Computed values

- Σ11 (441)/(-2-25)[1-10] asymmetric tilt grain boundary in bcc Mo: r²SCAN shortest Mo–Mo interatomic distance 2.41 Å